Computed values

| Crystal | Space group | Case | Theory | Remark | Highest-frequency Γ mode without LO–TO splitting [cm^-1] | measured |
|---|---|---|---|---|---|---|
| triclinic YPSe4 | P-1 | at 0.5 gigapascals | MACE-MPA-0+D3(BJ) (machine-learned potential) | without LO-TO splitting | 428 | - |
| rhombohedral CdThNAs | R-3m | +1.5% strain along [11-20], no Poisson relaxation | SevenNet-0+D3(BJ) (machine-learned potential) | without LO-TO splitting | 553 | - |
| tetragonal Ag4I3Br | I-42m | - | GFN1-xTB (tight binding) | without LO-TO splitting | 152 | - |
| tetragonal MoGaO4F | P4/nmm | at 8 gigapascals | SevenNet-0 (machine-learned potential) | without LO-TO splitting | 978 | - |
| β-beryllium monoxide | - | (110) in-plane biaxial strain of +4.5%, no out-of-plane cell relaxation | r²SCAN+D3(BJ) | without LO-TO splitting | 929 | unstrained BeO (bromellite, P63mc): highest zone-centre phonon = 1097 cm⁻¹ (Raman) |
| triclinic GeB2ZrS3O3 | P1 | - | MACE-MPA-0 (machine-learned potential) | without LO-TO splitting | 1227 | - |
| rhombohedral germanium(II) telluride | - | ε_[11-20] = +3%, uniaxial | PBEsol | without LO-TO splitting | 123 | unstrained GeTe (rhombohedral, R3m): highest zone-centre phonon = 140 cm⁻¹ (A1 mode, Raman) |
| RhCoAl2 | Fm-3m | - | LDA | without LO-TO splitting | 357 | - |
| orthorhombic AuCsTe | Cmcm | - | MACE-MPA-0 (machine-learned potential) | without LO-TO splitting | 200 | - |
| rhombohedral Tl2Ga2In3P7 | R3m | - | PET-OMat-S (machine-learned potential) | without LO-TO splitting | 343 | - |
| hexagonal NaRb2P | P63/mmc | under biaxial strain of -1.5% in the (0001) plane | r2SCAN | without LO-TO splitting | 183 | - |
| tetragonal AuTa | P4/mmm | at the lattice parameters of TaPt | EAM (force field) | doubtful: it relaxed to a cell whose proportions differ from the given one's by over 8%; without LO-TO splitting | 147 | - |
| rhombohedral MgBaSe2O6 | R-3 | - | PBEsol | without LO-TO splitting | 782 | - |
| monoclinic ScBr2I | C2/m | at 2 gigapascals | rVV10 | without LO-TO splitting | 267 | - |
| tetragonal NiRhCaSi2 | I-4m2 | - | r2SCAN | without LO-TO splitting | 379 | - |
| trigonal Ce2N2Se | P-3m1 | under biaxial strain of -3% in the (0001) plane | PBEsol+SOC | without LO-TO splitting | 449 | - |